First-principles data

## IrFe₂Si (space group F4̄3m, no. 216)
a learned potential results
ΔE from this crystal to the lowest-energy alternative found by structure search (both optimized with a machine-learned interatomic potential): -15 meV atom⁻¹